Calculated properties

Compound & Space group & System & Method & Remark & Donor level below the CBM (HSE06) [eV] \\
\hline
tetragonal Cd2OTe & I-42d, no. 122 & Mo_Cd defect & a hydrogen-like model (on r2SCAN's band mass) & a hydrogen-like estimate & 0.00 \\